DFT results

Compound	Method	Density of electronic states g(E) within roughly 0.2 eV on either side of the Fermi level [states/eV per atom]	Mean Fermi speed [10⁵ m/s]
hexagonal close-packed ruthenium	LDA	0.744	7.189